Calculated properties

Crystal, Space group, Case, Method, Remark, Result
amorphous InGaZnO4 (cooled at 270 K/ps), -, "Zn atom (bonded to 3 O; to 4 O without the defect; 2.33 Å from the defect) at an O vacancy (charge +2; the missing O was bonded to 1 In, 1 Ga and 2 Zn; nearest metals Zn at 1.6 Å, In at 2.3 Å, Zn at 2.3 Å, Ga at 2.7 Å and In at 3.4 Å)", LAK on r²SCAN geometries, such values missed their lab check; a learned potential made the glass, QCC C_Q for Zn-67 56.4 MHz
4H-SiC, -, "tungsten interstitial defect, 4H polytype, charge +1, spin 1/2, about C3v symmetry, nucleus: Si with 4 C at 1.86 to 1.89 Å, 4.93 Å from the atom with the most spin, mean of 3 alike", HSE06, the isotropic part lacks core polarization, ²⁹Si A-tensor principal component of least magnitude -5.63 MHz; ²⁹Si A-tensor principal component of second-largest magnitude -5.72 MHz; largest-magnitude principal component of A(²⁹Si) -6.77 MHz
gas-phase reaction of RhCl(CO)2 with CH4 giving the oxidative-addition product RhH(CH3)Cl(CO)2, -, -, ωB97X-D3(BJ), -, entropy change from separated reactants to the transition state on the singlet potential energy surface at 298 K and 1 bar -137.0 J/(mol K); ZPE contribution to ΔH‡ relative to the separated reactants on the singlet surface -2.7 kJ/mol
a-InZnO (In:Zn = 1:1), -, "O atom (bonded to 1 In and 2 Zn; 3.90 Å from the defect) at interstitial H (charge +1; as a hydroxyl; nearest metals In at 2.5 Å, In at 2.7 Å, In at 2.7 Å, Zn at 2.8 Å and Zn at 2.9 Å)", r2SCAN, "such values missed their lab check; a learned potential made the glass; includes a lasting rearrangement of the glass; the sign means little, as η is near 1", nuclear quadrupole coupling constant C_Q of ¹⁷O 3.02 MHz; electric field gradient asymmetry parameter 0.92
"a free-standing (0001) film of 4 cation layers cut from α (corundum, R-3c) Ga2O3", -, "indexed on a 5.0 × 5.0 × 13.4 Å cell, bare", one-shot HSE06 on r²SCAN+rVV10 orbitals and geometries, not checked against measurements, surface energy σ (mean of both faces) 1.07 J/m2; energy relative to the bulk β (C2/m) phase 432.0 meV per cation; energy of the crystal that it was cut from relative to the bulk β (C2/m) phase 72.4 meV per cation
gaseous Mo(CO)2(N2)⁺, -, "quartet, cation of: dicarbonyl(dinitrogen)molybdenum", ωB97X-D3(BJ), a ground state's spin is unsure, Hirshfeld charge of the molybdenum atom 0.65 e; Hirshfeld q_min(CO ligand) 0.08 e; maximum Hirshfeld ligand charge q_max(CO) 0.10 e; Hirshfeld charge on the dinitrogen ligand 0.17 e; Hirshfeld spin density on Mo 2.68; lowest spin population on any one carbonyl ligand from Hirshfeld analysis 0.12
gas-phase dissociative electron attachment e⁻ + AlMe2(NHMe) → AlMe2 + NHMe⁻, -, -, ωB97M-V//ωB97X-D3(BJ), not checked against measurements, thermodynamic energy threshold E_thr at 0 K 4.03 eV
pristine Cu(111), -, "reaction [C5H9O2]* + Hf(NMe2)4 → NMe2* + [C5H9O2]Hf(NMe2)3* (Hf(NMe2)4 = tetrakis(dimethylamido)hafnium) at a full inhibitor layer of pivalic acid (bound by tBuCOOH → C5H9O2* + ½ H2; 3.4 per nm²), cell footprint 1.48 nm²", rev-vdW-DF2//r²SCAN+rVV10, not checked against measurements, adsorbed-product state energy with respect to the isolated reactants 0.08 eV
iridium–bismuth neutral-atom pair in isolation, -, "energies in the center-of-mass system, collision at zero impact parameter, lowest state found", scalar-relativistic LDA, "not checked against measurements; lacks spin-orbit coupling, which matters here", distance of closest approach r0 at E = 1 eV 1.887 Å; distance of closest approach r0 at E = 3 eV 1.840 Å; distance of closest approach r0 at E = 10 eV 1.722 Å; distance of closest approach r0 at E = 30 eV 1.550 Å; distance of closest approach r0 at E = 100 eV 1.301 Å
gaseous Ga(allyl)Me2, -, name: (allyl)dimethylgallium, r²SCAN-D4//ωB97X-D3(BJ), not checked against measurements, vertical IE 8.15 eV; adiabatic IP 7.34 eV; adiabatic electron affinity EA_ad 0.25 eV; VDE of the anion 0.96 eV
a-Si3N4 slab terminated by NH2 (4.3 nm⁻²) and NH (4.3 nm⁻²), -, "reaction [C2H3O2]* + Ru(EtCp)(dmpd) → dmpd* + [C2H3O2]Ru(EtCp) (Ru(EtCp)(dmpd) = (2,4-dimethylpentadienyl)(ethylcyclopentadienyl)ruthenium) at a full inhibitor layer of acetic acid (bound by AcOH + NH2* → C2H3O2* + NH3; 4.3 per nm²), less one molecule per cell,, cell footprint 1.16 nm²", optB88-vdW//r²SCAN+rVV10, "not checked against measurements; from a constrained structure, not a true saddle; its edge-sharing tetrahedra may be unusually reactive; one patch of a glass that a learned potential made; the slab has a lower form", transition-state energy referenced to the reactants at infinite separation 3.64 eV; ΔE‡ (from the adsorbed state) 4.90 eV
HfZrO4, "Pc, monoclinic", "germanium replacing hafnium, atomically ordered alloy, global-minimum geometry for each charge state q", r2SCAN, not checked against measurements, "lowest diagonal component of the elastic dipole tensor in its principal axes, for charge state -2 and a Fermi level at the valence band edge (positive if it swells the crystal) 9.1 eV; middle of the three eigenvalues of the elastic dipole P, charge state q = -2, Fermi level pinned at the VBM, P > 0 for expansion 12.7 eV; elastic dipole tensor, max. principal value (q = -2, EF at VBM, > 0 for expansion) 17.6 eV"
WCl5 on amorphous Al2O3 with 7.2 OH/nm², -, 0.90 intact molecules per nm², ωB97M-V//r²SCAN+rVV10, "not checked against measurements; one small patch, and a learned potential made the glass; the surface is metastable, as it has a lower form", Ead (negative values indicate attraction to the surface) -2.20 eV
reaction Ru(acac)3(g) + 3/2 Al(CH3)3(g) → Ru(s) + 3/2 Al(acac)(CH3)2(g) + 15/4 C2H4(g) + 3/2 CO2(g), -, acac: acetylacetonate, RPBE//rev-vdW-DF2, "this method missed its lab check, putting depositions too far uphill", "electronic energy of reaction -2.32 eV; thermodynamic driving force as ΔG of reaction at 200 °C, each gas at 1 bar -5.50 eV; thermodynamic driving force as ΔG of reaction at 300 °C, each gas at 1 bar -6.11 eV; thermodynamic driving force as ΔG of reaction at 400 °C, each gas at 1 bar -6.72 eV"
Cu_Ni at the Σ11 (113)[1-10] symmetric tilt grain boundary in CaF2-type NiSi2, -, solute concentration at the boundary of 1 atom/0.72 nm², RPBE, not checked against measurements, "free-surface minus interface segregation energy per solute atom (Rice-Wang, negative = embrittling), with the most stable site on either fracture surface -0.64 eV"
gaseous IrCp(thf), -, name: (cyclopentadienyl)(tetrahydrofuran)iridium, B2GP-PLYP-D3(BJ)//ωB97X-D3(BJ), a ground state's spin is unsure, E(singlet) − E(triplet) -0.04 eV
Pd2Al3, P-3m1, Pd-Al divacancy, PBEsol + transition-state theory with r²SCAN vibrations, "the same calculation in r2SCAN missed its lab check on diffusion in compounds; a lower path may exist; an unusually large prefactor, for which the harmonic approximation is untested", log10 of the defect diffusion coefficient along the c axis in cm²/s at 300 °C -11.9
rutile TiO2 codoped with 2 In_Ti and 2 F_O per 8 f.u., -, "lowest arrangement found, stress-free, space group Amm2, the ideal rutile cell's axes a ≤ b", LDA, not checked against measurements, a-axis length 4.646 Å; unit cell parameter b 4.646 Å; unit cell parameter c 3.028 Å; Vf.u. 32.64 Å³; maximum deviation from 90° of the angles between lattice vectors 3.0 degrees
F_O in amorphous In-Zn oxide (In:Zn = 2:1), -, "O site, first-shell In at 2.10, 2.18, 2.26 and 2.26 Å in the undefected cell", HISS, a learned potential made the glass; not checked against measurements; one site in one model, "reaction energy Er for occupying the vacant O site from ½F2 (charge state going from 0 to +1, electron chemical potential at the CBM, negative if downhill) -4.91 eV; reaction energy Er for occupying the vacant O site from ½F2 (charge state going from +2 to +1, electron chemical potential at the CBM, negative if downhill) -4.85 eV"
splitting of adsorbed CH3NH2 into adsorbed CH2NH2 and one hydrogen adatom on the silicon-terminated (10-11) plane of hexagonal MoSi2, -, -, harmonic transition-state theory on rev-vdW-DF2, this method missed its lab check on barriers, decadic logarithm of the forward rate coefficient in s⁻¹ at 200 °C -2.1; decadic logarithm of the forward rate coefficient in s⁻¹ at 300 °C 0.4; decadic logarithm of the forward rate coefficient in s⁻¹ at 400 °C 2.1; log10 of the reactive sticking coefficient at 300 °C -6.1
gas-phase dissociative electron attachment e⁻ + InMe3(OH2) → InMe2(OH2)⁻ (as loosely held pieces) + CH3, -, -, PBE0-D3(BJ)//ωB97X-D3(BJ), not checked against measurements, thermodynamic energy threshold E_thr at 0 K 1.36 eV
reaction Ni(PF3)4* → Ni(PF3)3* + PF3* on Al/Ni-terminated NiAl(110) precovered with 4.9 Al(CH3) per nm², -, 1.64 nm² of surface per periodic cell, RPBE//rev-vdW-DF2, "only an estimate, as no saddle converged; the clean surface's cell may differ in width", "TS energy shift, covered minus clean surface, gas-referenced 0.59 eV"
gas-phase dissociative electron attachment e⁻ + BMe(NH3) → B(NH3) + CH3⁻, -, -, r²SCAN-D4//ωB97X-D3(BJ), not checked against measurements, thermodynamic energy threshold E_thr at 0 K 3.60 eV
Rh2Si, "Pnma, orthorhombic", "(001) surface plane, outer planes as cut: Si/Rh/Rh/Si at depths of 0.0/0.7/1.5/2.1 Å, axes: 5.5 × 3.9 × 7.4 Å", rev-vdW-DF2, not checked against measurements, work function φ 4.98 eV
single C-for-Si substitution 5.0 Å under the mixed Ni–Si termination of NiSi(010), -, cell edges b₀ < a₀ < c₀, BEEF-vdW on rescaled rev-vdW-DF2 geometries, the same calculation in rev-vdW-DF2 missed its lab check on pure metals, "reaction energy for C substitution on the Si site, consuming CH4(g) and producing 2 H2(g) and Si(s) 4.26 eV"
OH-terminated α-cristobalite SiO2(101) bearing 4.9 single Si–OH groups per square nanometer, -, "N atom (in a molecule with no bond to the surface; bonded to 2 C and Hf; one of 4 alike) of intact adsorbed Hf(NEtMe)4, areal coverage of 0.61 per square nanometer", r²SCAN on r²SCAN+rVV10 geometries, "at best metastable, as a reacted form is lower", "N Bader charge (ground state) -1.31 e; Bader atomic charge q(N) in the core-hole final state, hole charge counted -1.21 e; ΔN_Bader of the adsorbate (core-hole state minus ground state, overestimates charge transfer) 0.05; spread of the N 1s initial-state shifts across like atoms (highest minus lowest) 0.45 eV"
argon–cobalt neutral-atom pair in isolation, -, "lowest electronic state found, relative to the separated-atom limit", scalar-relativistic ωB97M-V, not checked against measurements, interaction energy ΔE_int at 1.1 Å 43.40 eV; interaction energy ΔE_int at 1.2 Å 28.88 eV; interaction energy ΔE_int at 1.3 Å 18.93 eV; interaction energy ΔE_int at 1.4 Å 12.36 eV; interaction energy ΔE_int at 1.5 Å 8.107 eV; interaction energy ΔE_int at 1.6 Å 5.407 eV
dissociative electron attachment to gas-phase PCl2 yielding Cl⁻ and PCl, -, -, ωB97M-V//ωB97X-D3(BJ), not checked against measurements, thermodynamic energy threshold E_thr at 0 K -0.19 eV
bare Co(0001) surface, -, "Cl atom (bonded to 3 Co of the surface; one of 2 alike) of reacted MoOCl4 (split into Cl2MoO (on Co) and 2 × Cl (on Co)), areal coverage of 1.19 per square nanometer", PBEsol ΔSCF on r²SCAN+rVV10 geometries, "its lab check passed, but had no case like this; other products may be lower", "EB(Cl 2p3/2) (EF = 0, calibrated to one experimental line) 198.63 eV"
alpha-quartz GeO2, -, "arsenic interstitial defect, optimal growth conditions for doping, As at 0 eV on a chemical-potential scale where the pure element is 0", r²SCAN with HSE06 band edges, a lower state may be missing; an unsure finite-size correction; not checked against measurements, E_form at the VBM (q = +5) -5.89 eV; E_form at the VBM (q = +4) -5.44 eV; E_form at the VBM (q = +3) -5.69 eV; E_form at the VBM (q = +2) -2.96 eV
B20 RuSi, -, chromium interstitial defect, r2SCAN, -, "Q_Bader(Cr), q = +4 0.18 e; Q_Bader(Cr), q = +3 0.31 e"
"free-standing defect-free H-phase MoS2 monolayer with one Cu adatom, at 2% biaxial tensile strain", -, at its adsorption site, r²SCAN+rVV10, this method missed its lab check, d⊥ from the sheet mid-plane 2.63 Å